DFT results

Y3AsS2 (space group Immm, #71); DFT (PBEsol); volume 21.5 Å³ per atom
PtTe (space group R-3m, #166); DFT (PBEsol); resistivity at 300 K of a square wire 8 nm wide 31.2 μΩ cm
MgRh6Ir (space group Fm-3m); DFT (r2SCAN); density 12.46 g/cm³; energy above competing phases -26 meV/atom; cohesive energy 5.36 eV/atom; states at Fermi level 0.94 per eV per atom
zinc-blende GaP (space group F-43m); at 0 K, r2SCAN; largest clamped Pockels coefficient r 1.63 pm/V; clamped n³r over the permittivity along the field in the best direction 4.09 pm/V; largest clamped n³r 46.6 pm/V
TiGeO4 (space group Pmn21, #31); DFT (r2SCAN); net moment 0.00 μB per atom
Lu2CaS4 (space group C2/m, #12); DFT (r2SCAN); density-of-states mass of the electrons 0.92 mₑ; electron mass in the lightest direction 0.33 mₑ; electron mass in the heaviest direction 2.44 mₑ; electrons' distance to the next band at their edge 1.78 eV; density-of-states mass of the holes 1.57 mₑ; hole mass in the lightest direction 0.67 mₑ
CuCd (space group Pm-3m); linear response in PBEsol; electron-phonon coupling λ 0.32
dimolybdenum pentoxide (space group Cmmm, #65); DFT (r2SCAN); net moment 0.00 μB per atom
Be2LuCaB2 (space group P-6m2, #187); DFT (r2SCAN); largest atomic moment 0.05 μB; magnetisation 0.03 T; size of the spin polarisation at Fermi level 21 %; lead of parallel spins over the best other order 13 meV per magnetic atom
L12 ScAl3 (space group Pm-3m); DFT (r2SCAN); logarithmic mean energy of the phonons that couple 29.6 meV; product of λ and the phonons' mean square energy in r2SCAN 206 meV²
MgNi2P2 (space group I4/mmm); a learned potential, harmonic, on a structure that the potential relaxed and DFT didn't; lowest optical phonon at Γ (negative if imaginary) by a learned potential 137 cm⁻¹; highest phonon at Γ without the LO shift by a learned potential 507 cm⁻¹; lowest phonon among the waves that double the cell (negative if imaginary) by a learned potential 76 cm⁻¹; most imaginary phonon (negative, or 0 if there is none) by a learned potential 0 cm⁻¹; top of the phonon spectrum by a learned potential 508 cm⁻¹; mean phonon frequency by a learned potential 231 cm⁻¹
OsO2F (space group Imma, #74); r2SCAN+rVV10 (remark: the magnetic order is undecided); net moment 0.05 μB per atom
PtRb2S2 (space group Immm, #71); hybrid DFT (HSE06); computed band gap 2.41 eV
K2NbO4H (space group Fdd2, #43); DFT (r2SCAN); volume 13.2 Å³ per atom
gallium antimonate (space group Cmmm, #65); r2SCAN+rVV10; computed Kane energy of the transition across the least direct gap 0.00 eV
NeP2 (space group P63/mmc); r2SCAN+D4; density 2.00 g/cm³; energy above competing phases 61 meV/atom